At the rev-vdW-DF2 level, nickel disulfide (P-3m1) shows an incompressibility of 69 GPa. Experimentally, NiS2 (vaesite, Pa-3) has a bulk modulus of 109 GPa (isothermal, linear P-V fit to 4 GPa, static compression).
According to DFT (PBEsol), Ca4CdSn2 (R-3m) has an average volume per atom of 30.1 A^3/atom.